First-principles data

Q: What does r2SCAN give for an O atom (bonded to 2 In and 2 Zn at 1.92 to 2.15 Å) in amorphous indium gallium zinc oxide with an atomic ratio of In:Ga:Zn = 2:3:1 (defect-free, quenched sample 8) (remark: such values missed their lab check; a learned potential made the glass)?
A: The electric quadrupole coupling constant C_Q of the O-17 nucleus is -2.27 MHz and the electric field gradient asymmetry parameter is 0.56.

Q: What does r2SCAN give for an O atom (bonded to 1 In and 3 Zn at 1.95 to 2.14 Å) in amorphous In-Zn oxide (In:Zn = 1:2) (defect-free, quenched sample 7) (remark: such values missed their lab check; a learned potential made the glass)?
A: The electric quadrupole coupling constant C_Q of the O-17 nucleus is 2.41 MHz and the electric field gradient asymmetry parameter is 0.08.

Q: What does HSE06 on r2SCAN geometries give for an O atom (bonded to 2 In and 1 Ga at 1.86 to 2.16 Å) in amorphous InGaO_x (In/Ga = 1/1) (defect-free, quenched sample 8) (remark: such values missed their lab check; a learned potential made the glass)?
A: The electric quadrupole coupling constant C_Q of the O-17 nucleus is 4.74 MHz.

Q: What does r2SCAN give for an O atom (bonded to 2 Ga and 2 Zn; 3.41 Å from the defect) at an O vacancy holding one H (charge -1; as H on metal; the missing O was bonded to 2 Ga and 1 Zn; nearest metals Ga at 1.2 Å, Ga at 1.7 Å, Zn at 2.7 Å, Ga at 3.5 Å and Zn at 3.6 Å) in amorphous GaZnO_x (Ga/Zn = 1/1) (remark: such values missed their lab check; a learned potential made the glass; metals trap two of the electrons)?
A: The electric quadrupole coupling constant C_Q of the O-17 nucleus is -2.85 MHz and the electric field gradient asymmetry parameter is 0.26.

Task: estimate the LAK on r2SCAN geometries result for an O atom (bonded to 1 Ga and 3 Zn; 2.54 Å from the defect) at an O vacancy (charge 0; the missing O was bonded to 3 Ga; nearest metals Ga at 1.6 Å, Ga at 2.5 Å, Zn at 2.6 Å, Ga at 2.6 Å and Ga at 3.3 Å) in amorphous indium gallium zinc oxide with an atomic ratio of In:Ga:Zn = 1:3:2 (remark: such values missed their lab check; a learned potential made the glass).
Answer: electric quadrupole coupling constant C_Q of the O-17 nucleus -3.76 MHz

Q: What does r2SCAN give for an O atom (bonded to 2 In and 2 Zn at 1.91 to 2.25 Å) in amorphous indium gallium zinc oxide with an atomic ratio of In:Ga:Zn = 2:1:3 (defect-free, quenched sample 3) (remark: such values missed their lab check; a learned potential made the glass)?
A: The electric quadrupole coupling constant C_Q of the O-17 nucleus is -1.73 MHz and the electric field gradient asymmetry parameter is 0.49.

Q: What does HSE06 on r2SCAN geometries give for an O atom (bonded to 1 Ga and 3 Zn at 1.88 to 2.01 Å) in amorphous GaZnO_x (Ga/Zn = 1/5) (defect-free, quenched sample 3) (remark: such values missed their lab check; a learned potential made the glass)?
A: The electric quadrupole coupling constant C_Q of the O-17 nucleus is 1.50 MHz.

Q: What does LAK on r2SCAN geometries give for an O atom (bonded to 3 In and 1 Zn; 2.45 Å from the defect) at an O vacancy holding one H (charge -1; as H on metal; the missing O was bonded to 1 In, 1 Ga and 2 Zn; nearest metals Ga at 1.8 Å, Zn at 1.8 Å, In at 2.4 Å, Zn at 2.4 Å and Ga at 2.6 Å) in amorphous indium gallium zinc oxide with an atomic ratio of In:Ga:Zn = 3:2:1 (remark: such values missed their lab check; a learned potential made the glass; it may ionize in a larger cell; metals trap two of the electrons, and in HSE06 such forms are almost never as stable as charge +1)?
A: The electric quadrupole coupling constant C_Q of the O-17 nucleus is -2.57 MHz.

Task: estimate the r2SCAN result for an O atom (bonded to 3 In and 1 Zn at 1.97 to 2.26 Å) in amorphous In-Ga-Zn oxide (In:Ga:Zn = 3:1:1) (defect-free, quenched sample 5) (remark: such values missed their lab check; a learned potential made the glass; the sign means little, as η is near 1).
Answer: electric quadrupole coupling constant C_Q of the O-17 nucleus -1.41 MHz and electric field gradient asymmetry parameter 0.91

Q: What does r2SCAN give for an O atom (bonded to 3 In and 1 Zn; 3.50 Å from the defect) at an O vacancy holding two H (charge +2; as one H on metal and a hydroxyl; the missing O was bonded to 3 In and 1 Zn; nearest metals Zn at 1.8 Å, In at 2.2 Å, In at 2.3 Å, In at 2.8 Å and In at 3.0 Å) in amorphous InZnO_x (In/Zn = 1/1) (remark: such values missed their lab check; a learned potential made the glass)?
A: The electric quadrupole coupling constant C_Q of the O-17 nucleus is 3.11 MHz and the electric field gradient asymmetry parameter is 0.76.

Q: What does LAK on r2SCAN geometries give for an O atom (bonded to 1 In, 1 Ga and 2 Zn; 3.70 Å from the defect) at an O vacancy (charge 0; the missing O was bonded to 1 Ga and 3 Zn; nearest metals Zn at 1.7 Å, Zn at 1.7 Å, Zn at 1.9 Å, Ga at 2.1 Å and Ga at 3.3 Å) in amorphous indium gallium zinc oxide with an atomic ratio of In:Ga:Zn = 1:3:6 (remark: such values missed their lab check; a learned potential made the glass)?
A: The electric quadrupole coupling constant C_Q of the O-17 nucleus is 2.90 MHz.

Task: estimate the LAK on r2SCAN geometries result for an O atom (bonded to 4 In; 3.96 Å from the defect) at an O vacancy (charge 0; the missing O was bonded to 3 In; nearest metals In at 1.6 Å, In at 2.0 Å, In at 2.4 Å, Zn at 3.1 Å and In at 3.5 Å) in amorphous InZnO_x (In/Zn = 2/1) (remark: such values missed their lab check; a learned potential made the glass).
Answer: electric quadrupole coupling constant C_Q of the O-17 nucleus -2.33 MHz

Task: estimate the HSE06 on r2SCAN geometries result for an O atom (bonded to 2 In, 1 Ga and 1 Zn; 3.76 Å from the defect) at an O vacancy with one H 2.1 Å away (charge -1; as H on metal; the missing O was bonded to 1 Ga and 3 Zn; the metals nearest to the vacant site are Ga at 1.7 Å, Zn at 1.8 Å, Zn at 2.0 Å, Zn at 2.6 Å and Zn at 2.7 Å) in amorphous InGaZnO4 (cooled at 270 K/ps) (remark: such values missed their lab check; a learned potential made the glass; it may ionize in a larger cell; metals trap two of the electrons, and in HSE06 such forms are almost never as stable as charge +1; includes a lasting rearrangement of the glass).
Answer: electric quadrupole coupling constant C_Q of the O-17 nucleus 2.30 MHz

Q: What does LAK on r2SCAN geometries give for an O atom (bonded to 1 In and 2 Ga; 2.56 Å from the defect) at an O vacancy (charge +2; the missing O was bonded to 4 In; nearest metals In at 2.3 Å, In at 2.4 Å, In at 2.5 Å, In at 2.6 Å and Ga at 3.5 Å) in amorphous indium gallium zinc oxide with an atomic ratio of In:Ga:Zn = 3:1:2 (remark: such values missed their lab check; a learned potential made the glass)?
A: The electric quadrupole coupling constant C_Q of the O-17 nucleus is 5.48 MHz.

Q: What does LAK on r2SCAN geometries give for an O atom (bonded to 3 Ga; 3.75 Å from the defect) at interstitial H (charge +1; as a hydroxyl; nearest metals Ga at 2.3 Å, Ga at 2.3 Å, Ga at 2.5 Å, Ga at 3.3 Å and Ga at 3.3 Å) in amorphous GaZnO_x (Ga/Zn = 5/1) (remark: such values missed their lab check; a learned potential made the glass)?
A: The electric quadrupole coupling constant C_Q of the O-17 nucleus is 4.16 MHz.

Task: estimate the HSE06 on r2SCAN geometries result for an O atom (bonded to 4 Zn; 3.88 Å from the defect) at interstitial H (charge +1; as a hydroxyl; nearest metals Zn at 2.3 Å, Zn at 2.3 Å, Zn at 2.6 Å, Zn at 2.6 Å and Zn at 2.7 Å) in amorphous InZnO_x (In/Zn = 1/5) (remark: such values missed their lab check; a learned potential made the glass).
Answer: electric quadrupole coupling constant C_Q of the O-17 nucleus -2.22 MHz